DFT results

tetragonal Cu₂PdTi₂(110) surface (space group P4/nmm, no. 129), 9.0 Å thick film
functional: r²SCAN
nearest-neighbor distance averaged over all atoms: 2.540 angstrom
height difference between the highest and lowest nuclei in the film: 6.876 angstrom
shortest nearest-neighbor distance: 2.503 angstrom

monoclinic Nb₂Se₆Ti (space group C2/m, no. 12), 2D sheet, 1 monolayer
functional: r²SCAN+D3(BJ)
nearest-neighbor distance averaged over all atoms: 2.574 angstrom
z_max − z_min of the atomic positions: 3.308 angstrom
unit-cell parameter a: 3.500 angstrom
lattice constant b: 18.25 angstrom

tetragonal Au₄HfV(101) surface (space group P4/mmm, no. 123), 6.4 Å thick film
functional: r²SCAN
nearest-neighbor distance averaged over all atoms: 2.560 angstrom
height difference between the highest and lowest nuclei in the film: 6.394 angstrom
shortest nearest-neighbor distance: 1.849 angstrom

hexagonal Al₃Au₂Hf₃Ir(101̄0) surface (space group P6̄2m, no. 189), 11.6 Å thick film
functional: r²SCAN
nearest-neighbor distance averaged over all atoms: 2.599 angstrom
height difference between the highest and lowest nuclei in the film: 10.13 angstrom
shortest nearest-neighbor distance: 2.531 angstrom

EuPd₃, (111)-oriented film, thickness of about 7 Å, with substitution of the outermost Eu by Sc
functional: PBEsol
nearest-neighbor distance averaged over all atoms: 2.772 angstrom
z_max − z_min of the atomic positions: 4.551 angstrom
nearest-neighbor distance between a substituted site and the rest of the film: 2.708 angstrom

monoclinic InLa₃Sn₃(001) surface (space group C2/m, no. 12), 14.7 Å thick film
functional: r²SCAN
nearest-neighbor distance averaged over all atoms: 3.101 angstrom
height difference between the highest and lowest nuclei in the film: 12.75 angstrom
shortest nearest-neighbor distance: 2.906 angstrom

tetragonal Co₂NiW(100) surface (space group I4/mmm, no. 139), 9.0 Å thick film
functional: r²SCAN
nearest-neighbor distance averaged over all atoms: 2.453 angstrom
height difference between the highest and lowest nuclei in the film: 7.174 angstrom
shortest nearest-neighbor distance: 2.406 angstrom

LiCdPSe4 (space group I-4), (100) surface, 12.4 Å film
functional: HSE06
nearest-neighbor distance averaged over all atoms: 2.302 angstrom
height difference between the highest and lowest nuclei in the film: 12.17 angstrom
shortest nearest-neighbor distance: 2.133 angstrom

cubic RuTi₃(110) surface (space group Fm3̄m, no. 225), 8.8 Å thick film
functional: r²SCAN
nearest-neighbor distance averaged over all atoms: 2.615 angstrom
height difference between the highest and lowest nuclei in the film: 7.155 angstrom
shortest nearest-neighbor distance: 2.510 angstrom

tetragonal Au₃Ni(110) surface (space group P4/mmm, no. 123), 10.2 Å thick film
functional: PBEsol
nearest-neighbor distance averaged over all atoms: 2.649 angstrom
height difference between the highest and lowest nuclei in the film: 8.164 angstrom
shortest nearest-neighbor distance: 2.538 angstrom

Cu₂LaP₂, (101̄1)-oriented film, thickness t ≈ 12 Å (ordered-cell indices), Hf substitution at the outermost La sites
functional: PBEsol
nearest-neighbor distance averaged over all atoms: 2.401 angstrom
z_max − z_min of the atomic positions: 8.952 angstrom
nearest-neighbor distance between a substituted site and the rest of the film: 2.542 angstrom

orthorhombic Cd₃S₂Te(010) surface (space group Fdd2, no. 43), 19.2 Å thick film
functional: HSE06
nearest-neighbor distance averaged over all atoms: 2.575 angstrom
height difference between the highest and lowest nuclei in the film: 17.79 angstrom
shortest nearest-neighbor distance: 2.462 angstrom

orthorhombic GdPd₂Si(100) surface (space group Pnma, no. 62), 7.3 Å thick film
functional: PBEsol
nearest-neighbor distance averaged over all atoms: 2.543 angstrom
height difference between the highest and lowest nuclei in the film: 5.854 angstrom
shortest nearest-neighbor distance: 2.402 angstrom

Tl5BiSe4 (space group C2/m), (010) surface, 4.3 Å film
functional: PBEsol
nearest-neighbor distance averaged over all atoms: 2.898 angstrom
height difference between the highest and lowest nuclei in the film: 4.218 angstrom
shortest nearest-neighbor distance: 2.693 angstrom

tetragonal AsNiZn(001) surface (space group P4/nmm, no. 129), 11.0 Å thick film
functional: r²SCAN
nearest-neighbor distance averaged over all atoms: 2.471 angstrom
height difference between the highest and lowest nuclei in the film: 8.703 angstrom
shortest nearest-neighbor distance: 2.445 angstrom

Pd2Si (space group P4/nmm), (100) surface, 9.3 Å film
functional: r²SCAN
nearest-neighbor distance averaged over all atoms: 2.356 angstrom
height difference between the highest and lowest nuclei in the film: 7.756 angstrom
shortest nearest-neighbor distance: 2.315 angstrom